tetragonal Al₃Ti (space group #139), O atoms randomly occupying interstitial sites, 3.1 point defects per 100 sites of the D0₂₂ lattice by r2SCAN on PBEsol geometries -> estimated relative weight of Ti states in the Fermi-level PDOS 86 %, estimated relative weight of Al states in the Fermi-level PDOS 12 %, estimated relative weight of O states in the Fermi-level PDOS 2 %
NH₃ adlayer on the Si-terminated MoSi₂(112) surface (tetragonal phase), cell cross-section 1.24 nm^2 by rev-vdW-DF2 (remark: not checked against measurements) -> mean adsorption energy per adsorbate at 0.8 per nm² (negative values mean binding) -0.94 eV, mean adsorption energy per adsorbate at 3.2 per nm² (negative values mean binding) -0.64 eV, mean adsorption energy per adsorbate at 4.8 per nm² (negative values mean binding) -0.51 eV
the reaction Ti(NH2)* → Ti* + NH2* on N/Ti-terminated TiN(100) by RPBE//rev-vdW-DF2 -> activation barrier relative to the adsorbed reactant 1.62 eV
O-site N in amorphous In-Ga mixed oxide ([In]:[Ga] = 3:1), averaged over sites by r2SCAN (remark: a learned potential made the glass; not checked against measurements, and a related check on crystals missed; the sites that gave a value needn't be typical) -> reaction energy for filling the oxygen vacancy with ½N₂ (charge state 0 → -1, Fermi level at the CBM, negative if favorable) 0.50 eV
low quartz (O₂Si), Cr-for-Si substitution (CrSi), most stable configuration of each charge state by HSE06 (remark: the supercell may bias an open shell's anisotropy; not checked against measurements) -> dΔE_f/dε for (001) in-plane biaxial strain (positive in tension), q = +1, εF = 0 at the VBM 2 meV/%, rate of change of the formation energy with uniaxial-stress tensile strain along [100], q = +1, Fermi energy at the valence band edge, lowest value over orientations -2 meV/%, maximum strain derivative of the defect formation energy over orientations, uniaxial tension along [100], charge state +1, Fermi level at the VBM 7 meV/%
dissociation of adsorbed H₂ into 2 adsorbed H atoms on Mo(110) at a H precoverage of 8.0 nm⁻², cell cross-section 1.12 nm^2 by r2SCAN+rVV10//rev-vdW-DF2 (remark: the same calculation in rev-vdW-DF2 missed its lab check on clean surfaces' barriers) -> reverse barrier referenced to the products adsorbed separately 1.13 eV, apparent activation barrier, referenced to the gas-phase reactant -0.37 eV, change in transition-state energy from the clean surface, with both energies relative to the gas 0.07 eV
amorphous In-Ga-Zn oxide (In:Ga:Zn = 3:1:1), O atom (bonded to 3 In and 1 Zn; 3.96 Å from the defect) at an O vacancy holding one H (charge +1; as H on metal; the missing O was bonded to 1 In and 3 Zn; nearest metals Zn at 2.0 Å, Zn at 2.1 Å, Zn at 2.4 Å, In at 2.5 Å and In at 3.0 Å) by LAK on r2SCAN geometries (remark: such values missed their lab check; a learned potential made the glass) -> ¹⁷O quadrupole coupling C_Q (eQV_zz/h) -2.12 MHz
Ge2O≡Si• center near the interface of HfO₂/SiO₂ with Si₀.₇₅Ge₀.₂₅(001) coherently strained to Si, 0.4 Å into the Si0.75Ge0.25 from interface 4, the lower (001) face of Si0.75Ge0.25 against SiO2, total charge 0, reaction: Si-F + H2O → Si-OH + HF by HSE06 (remark: one path at one site in one model; not checked against measurements) -> Ea,rev 0.42 eV